crystal, symmetry, system, functional, remark, "N vibrational energy ħω (lowest of three modes, frozen host lattice) [meV]", second-lowest of the three local vibrational mode energies of N (host atoms fixed) [meV], highest N vibrational frequency ħω in the rigid-lattice approximation [meV]
RuO2, "P42/mnm, No. 136", "N at a vacancy trap on the O sublattice, nitrogen with 3 Ru in its first coordination shell", r2SCAN, "run without spin, though r2SCAN would give the crystal moments", 50, 54, 94